Simulation summary

rhombohedral Al2 Na1 P3 Sn1(11-20) slab [R3m] by r2SCAN+rVV10 -> surface energy 1.00 J/m2
hexagonal Ag1 B8 Hf2 In5 O24(0001) slab [P63/m] by DFT-r2SCAN (remark: may be polar) -> surface energy 1.13 J/m2